Calculated properties

Within DFT (PBEsol), an atomically thin sheet of Sn$_3$TeSe$_5$ (remark: doubtful) is found to have an ionisation energy of 5.79 eV.
Within RPBE, the (001) surface of SnGeO4 [P21/c] (4.9 Å film) is found to have an ionisation energy of 7.07 eV.
Measurements on ZnO (P63mc) find an ionisation energy of 7.82 eV (photoemission threshold). The (110) facet of zinc blende ZnO (t$_{film}$ = 9.7 Å) was studied in HSE06@PBE, where its ionisation energy equals 7.41 eV.
Within DFT (PBE), the (001) facet of BaLa$_2$ZrO$_6$ [P2$_1$/c] (t$_{film}$ = 12.0 Å) is found to have an ionisation energy of 3.91 eV.
Within optB86b-vdW, an atomically thin sheet of ordered W$_{0.5}$Mo$_{0.5}$O$_3$ [Pm] (number of layers: 1) (remark: doubtful) is found to have an ionisation energy of 8.87 eV.
Within DFT (PBE), a sheet of In4TeS3 (remark: doubtful) is found to have an ionisation energy of 5.61 eV.
Within DFT (PBEsol), the (001) facet of HfMoN$_2$O$_2$ [C2/m] (t$_{film}$ = 13.0 Å) is found to have an ionisation energy of 7.05 eV.
Within DFT (PBE), the (11-20) facet of ordered ZnSe$_{0.5}$Te$_{0.5}$ [R3m] (t$_{film}$ = 8.4 Å) is found to have an ionisation energy of 5.45 eV.